{"compound": "Au4Cu3PdSn4", "space_group": "#12", "method": "r²SCAN+SOC", "density of states N(E) averaged over approximately EF ± 0.4 eV [states/eV per atom]": 0.318}
{"compound": "Rh3Te8", "space_group": "#148", "system": "-1.5% [1-100] uniaxial strain", "method": "PW91", "density of states N(E) averaged over approximately EF ± 0.4 eV [states/eV per atom]": 0.363, "strain-induced change in total energy [meV atom⁻¹]": 1.730, "σ (uniaxial, tension positive) [GPa]": -1.420}
{"compound": "CMnNb", "space_group": "#30", "system": "+3.6% [001] uniaxial strain", "method": "PBEsol", "density of states N(E) averaged over approximately EF ± 0.4 eV [states/eV per atom]": 0.648, "spin polarization near the Fermi level [%]": 16.60, "maximum spin magnetic moment on a single atom [μ_B]": 1.706, "strain-induced change in total energy [meV atom⁻¹]": 10.21, "σ (uniaxial, tension positive) [GPa]": 8.307}
{"compound": "O4Se3", "space_group": "#47", "method": "optB88-vdW", "density of states N(E) averaged over approximately EF ± 0.4 eV [states/eV per atom]": 0.171}
{"compound": "Fe3TlSe3", "space_group": "P63/m", "system": "no spin", "method": "optB86b-vdW", "density of states N(E) averaged over approximately EF ± 0.4 eV [states/eV per atom]": 1.319}
{"compound": "C5Nb8", "space_group": "#166", "method": "PBE", "density of states N(E) averaged over approximately EF ± 0.4 eV [states/eV per atom]": 0.485}
{"compound": "Mo2Se8TiW", "space_group": "#6", "method": "rev-vdW-DF2", "density of states N(E) averaged over approximately EF ± 0.4 eV [states/eV per atom]": 0.423}
{"compound": "CoCuHg4Zn4", "space_group": "#35", "system": "-2.4% [100] uniaxial strain", "method": "PBE", "density of states N(E) averaged over approximately EF ± 0.4 eV [states/eV per atom]": 0.300, "strain-induced change in total energy [meV atom⁻¹]": 2.463, "σ (uniaxial, tension positive) [GPa]": -1.641}